Computed values

r2SCAN+SOC predicts that a neutral Cu monovacancy (V<sub>Cu</sub>) (site 1 of 2) in Ti<sub>2</sub>RhPtCu<sub>2</sub>Al<sub>2</sub> [P-4m2, no. 115] (32-atom cell, from the pure elements) has a formation energy of 0.4 eV.
PET-MAD-S 1.6 (machine-learned potential) gives a neutral Ag monovacancy (V<sub>Ag</sub>) in Ag<sub>3</sub>Te [Pm-3m, no. 221] (32-atom cell, Ag-rich) a formation energy of 0.1 eV.
PET-OMat-S (machine-learned potential) gives a neutral Te monovacancy (V<sub>Te</sub>) (site 2 of 4) in CsTe<sub>4</sub> [P2<sub>1</sub>/c, no. 14] (40-atom cell, Cs-rich) a formation energy of 0.0 eV.
DFT-HSE06 gives neutral Cu on the La site (Cu<sub>La</sub>) in LaCu<sub>2</sub>GeSi [I4mm, no. 107] (25-atom cell, from the pure elements) (remark: doubtful: it includes the strain energy of another functional's geometry) a formation energy of 5.1 eV.
AM05 gives a neutral In monovacancy (V<sub>In</sub>) (site 1 of 3) in PdIn<sub>6</sub> [P4/mmm, no. 123] (28-atom cell, Pd-rich) (remark: doubtful: it includes the strain energy of another functional's geometry) a formation energy of 0.2 eV.
DFT-PBEsol gives a neutral native Cr interstitial (Cr<sub>i</sub>) in BiCrF<sub>6</sub> [R-3, no. 148] (32-atom cell, from the pure elements) a formation energy of 2.9 eV.
DFT-HSE06 predicts that a neutral Sb vacancy in Sc3C2Sb [P63/mmc] (36-atom cell, from the pure elements) (remark: doubtful: it includes the strain energy of another functional's geometry) has a formation energy of 1.1 eV.
DFT-r2SCAN gives a neutral native F interstitial (F<sub>i</sub>) in Ge<sub>3</sub>PO<sub>4</sub>F<sub>3</sub> [P1, no. 1] (33-atom cell, from the pure elements) a formation energy of -2.0 eV.
DFT-PBEsol gives neutral Ag on the Cu site (Ag<sub>Cu</sub>) in AgCu<sub>4</sub>In [F-43m, no. 216] (24-atom cell, from the pure elements) a formation energy of 0.4 eV.
rVV10 gives a neutral Cu monovacancy (V<sub>Cu</sub>) in CuAuF<sub>5</sub> [C2/c, no. 15] (28-atom cell, from the pure elements) a formation energy of 4.2 eV.
DFT (LDA) predicts that neutral Sn on the Hf site (Sn<sub>Hf</sub>) in HfZr<sub>2</sub>SnSe<sub>8</sub> [P-3m1, no. 164] (48-atom cell, from the pure elements) (remark: doubtful: it includes the strain energy of another functional's geometry) has a formation energy of 3.3 eV.
DFT-r2SCAN predicts that a neutral C interstitial defect (C<sub>i</sub>) in MgLa<sub>2</sub>Au<sub>3</sub>Ga<sub>4</sub> [P-4m2, no. 115] (30-atom cell, from the pure elements) has a formation energy of 1.7 eV.
DFT-r2SCAN gives a neutral Ga monovacancy (V<sub>Ga</sub>) (next to 6 Ga, 4 Hf and 2 Mo) in Hf<sub>2</sub>MoGa<sub>5</sub> [I4/mmm, no. 139] (32-atom cell, from the pure elements) a formation energy of 1.6 eV.
DFT-PBEsol predicts that a neutral O vacancy (site 2 of 4) in CdZn6O7 [Imm2] (28-atom cell, from the pure elements) has a formation energy of 3.9 eV.
r2SCAN+D3(BJ) predicts that a neutral Li interstitial defect (Li<sub>i</sub>) in Sr<sub>2</sub>IrPdO<sub>6</sub> [P-1, no. 2] (30-atom cell, from the pure elements) (remark: doubtful: it includes the strain energy of another functional's geometry) has a formation energy of -2.9 eV.
OFR2 predicts that a neutral Ga monovacancy (V<sub>Ga</sub>) in Ir<sub>7</sub>Ga [Fm-3m, no. 225] (32-atom cell, Ga-rich) (remark: doubtful: it includes the strain energy of another functional's geometry) has a formation energy of 2.2 eV.
DFT-PBEsol predicts that a neutral O interstitial defect (O<sub>i</sub>) in Zr<sub>3</sub>TiNb<sub>2</sub>N<sub>6</sub> [P1, no. 1] (24-atom cell, from the pure elements) has a formation energy of 0.4 eV.
DFT (LDA) gives a neutral Cl monovacancy (V<sub>Cl</sub>) (2-fold site) in potassium trichlorogermanate [P-1, no. 2] (30-atom cell, from the pure elements) (remark: doubtful: it includes the strain energy of another functional's geometry) a formation energy of 3.3 eV.
DFT-HSE06 gives a neutral As monovacancy (V<sub>As</sub>) in InAl<sub>3</sub>P<sub>3</sub>As [Cm, no. 8] (48-atom cell, from the pure elements) a formation energy of 4.8 eV.
DFT-PBEsol gives a neutral native As interstitial (As<sub>i</sub>) in InGa<sub>5</sub>P<sub>5</sub>As [Cm, no. 8] (36-atom cell, from the pure elements) a formation energy of 2.9 eV.
DFT-PBEsol predicts that a neutral H interstitial defect (H<sub>i</sub>) in La<sub>3</sub>Bi<sub>2</sub>Te [Immm, no. 71] (30-atom cell, from the pure elements) has a formation energy of 0.1 eV.
vdW-DF2 predicts that a neutral H vacancy (site 1 of 2) in Li2H4O2BrI [Pmm2] (40-atom cell, from the pure elements) has a formation energy of 1.7 eV.
DFT-PBEsol gives a neutral In monovacancy (V<sub>In</sub>) (site 3 of 5) in In<sub>5</sub>SnSb<sub>3</sub>Te [P1, no. 1] (30-atom cell, from the pure elements) a formation energy of 1.9 eV.
DFT-r2SCAN gives a neutral native O interstitial (O<sub>i</sub>) in Zr<sub>6</sub>Pb<sub>2</sub>O [P4/mnc, no. 128] (36-atom cell, from the pure elements) a formation energy of -3.0 eV.
DFT-HSE06 predicts that a neutral Pt monovacancy (V<sub>Pt</sub>) (site 2 of 2) in Ba<sub>2</sub>Pt<sub>3</sub> [C2/c, no. 15] (30-atom cell, Ba-rich) (remark: doubtful: it includes the strain energy of another functional's geometry) has a formation energy of 0.5 eV.
DFT-HSE06 predicts that a neutral Co-on-Zn antisite in ScCo4Zn [F-43m] (24-atom cell, from the pure elements) (remark: doubtful: it includes the strain energy of another functional's geometry) has a formation energy of 0.1 eV.
DFT-r2SCAN predicts that a neutral H interstitial defect (H<sub>i</sub>) in Sc<sub>4</sub>BiSe<sub>3</sub> [Pmmm, no. 47] (32-atom cell, from the pure elements) has a formation energy of 0.2 eV.
PET-OMat-S (machine-learned potential) gives neutral Ga on the Al site (Ga<sub>Al</sub>) (site 3 of 4) in ordered Ga<sub>0.125</sub>Al<sub>0.875</sub>N [Fmm2, no. 42] (64-atom cell, from the pure elements) a formation energy of 2.3 eV.
rVV10 predicts that neutral Se on the Te site (Se<sub>Te</sub>) in TiPtSe<sub>3</sub>Te [P3m1, no. 156] (24-atom cell, from the pure elements) has a formation energy of -0.2 eV.
r2SCAN+rVV10 gives neutral Cu on the Au site (Cu<sub>Au</sub>) (next to 3 Bi, 2 Cu and 3 Sn) in Au<sub>2</sub>Cu<sub>2</sub>Sn<sub>3</sub>Bi [P3m1, no. 156] (32-atom cell, from the pure elements) a formation energy of 0.4 eV.
PET-OMat-S (machine-learned potential) predicts that a neutral Sc monovacancy (V<sub>Sc</sub>) (site 2 of 2) in Sc<sub>2</sub>Ru<sub>4</sub>GaAl [P4/mmm, no. 123] (32-atom cell, from the pure elements) has a formation energy of 2.0 eV.
DFT-PBEsol gives a neutral Sb-on-Se antisite (site 2 of 2) in La4SnSbSe2 [P2/m] (32-atom cell, from the pure elements) (remark: doubtful) a formation energy of 1.6 eV.